V<sub>6</sub>Cr<sub>5</sub>Ga [Immm] by r²SCAN -> density of electronic states g(E) within roughly 0.4 eV on either side of the Fermi level 0.861 states/eV per atom